Simulation summary

ReGe2 (C2/m) / r²SCAN / shear modulus: 104 GPa / Young's modulus: 259 GPa